Simulation summary

Within HSE06 with spin-orbit coupling, YMgTl (F$\bar{4}$3m) is found to have a SOC-included electronic gap at the HSE06 level of 0.38 eV and a signed inversion gap at the HSE06 level (positive if normal, negative if inverted) of 0.98 eV.
dimagnesium plumbide (Fm$\bar{3}$m) was studied in HSE06 with spin-orbit coupling, where its SOC-included electronic gap at the HSE06 level equals 0.00 eV and its signed inversion gap at the HSE06 level (positive if normal, negative if inverted) equals 0.14 eV.
Within HSE06 with spin-orbit coupling, SrReO$_{3}$ (R$\bar{3}$c) (spins: c) is found to have a SOC-included electronic gap at the HSE06 level of 2.36 eV and a signed inversion gap at the HSE06 level (positive if normal, negative if inverted) of 2.63 eV.
Within HSE06 with spin-orbit coupling, BaMgHgAs$_{2}$ (I$\bar{4}$m2) is found to have a SOC-included electronic gap at the HSE06 level of 0.48 eV and a signed inversion gap at the HSE06 level (positive if normal, negative if inverted) of 0.50 eV.